First-principles data

Cu2ZnSiS4 in Pmn21, Ta substituting for Zn, 1 in 4 by CAM-B3LYP -> calculated gap between the highest occupied and lowest unoccupied levels 3.552 eV, M_tot per cell 1 Bohr magnetons, highest spin moment of any atom 0.568 Bohr magnetons
ordered Cd0.25Hg0.75Te in I-42m, tetragonal, neutral V_{Cd} center, 32-atom simulation cell by BLYP -> calculated gap between the highest occupied and lowest unoccupied levels 0.000 eV
BiTe2 in C2/m, neutral Bi vacancy (site 1 of 2), 36-atom cell by DFT (LDA) -> calculated gap between the highest occupied and lowest unoccupied levels 0.000 eV
SnGe9Si2 in P-4m2, tetragonal, neutral F_{i} center, 48-atom simulation cell by SCAN -> calculated gap between the highest occupied and lowest unoccupied levels 0.000 eV
Cu2ZnSnS4 in Pmn21, orthorhombic, Se_{S} center (site 1 of 3), on 1 of 16 sublattice sites by DFT-HSE06 -> calculated gap between the highest occupied and lowest unoccupied levels 1.176 eV
Ga2B3P5 in Imm2, orthorhombic, Si_{P} center (next to 1 B), on 1 of 15 sublattice sites by DFT-r2SCAN -> calculated gap between the highest occupied and lowest unoccupied levels 0.000 eV
LiFeSn2O6 in C2/c, monoclinic, Ru_{Fe} center, on 1 of 4 sublattice sites by DFT-HSE06 (remark: not the ground state) -> calculated gap between the highest occupied and lowest unoccupied levels 1.743 eV, M_tot per cell 16 Bohr magnetons, highest spin moment of any atom 4.156 Bohr magnetons
ordered W0.5Mo0.5S0.5Te1.5 in Cm, monoclinic, As_{Te} center (site 1 of 3), on 1 of 12 sublattice sites by GAM (remark: doubtful: the moment doesn't fit the electron count, so bands are partly filled on this k-mesh) -> calculated gap between the highest occupied and lowest unoccupied levels 0.000 eV